Simulation summary

| Crystal | Space group | Method | Remark | Energy of mixing ΔE$_{mix}$ (reference states: BeZn$_3$S$_3$Se and BeZn$_3$S$_3$Te, both in space group R3m) [meV per atom] |
|---|---|---|---|---|
| Be2Zn6S6TeSe | Pm | DFT-HSE06 | doubtful: it includes the strain energy of another functional's geometry | 2.932 |